formula	space group	case	theory	result
B1 Cu2 Se3(100) surface	No. 36	16.4 Å slab	PBEsol	density of states N(E) averaged over approximately E$_{F}$ ± 0.2 eV 0.613 states/eV per atom
Mn1 O8 Sb1 Sn2	No. 65	neutral Sb antisite on the Sn site ($\mathrm{Sb_{Sn}}$), 24 atoms per supercell	r²SCAN	density of states N(E) averaged over approximately E$_{F}$ ± 0.4 eV 0.093 states/eV per atom; spin polarization P close to the Fermi level 91.08 %; total spin moment per cell 8.983 Bohr magnetons; largest atomic spin magnetic moment 3.935 Bohr magnetons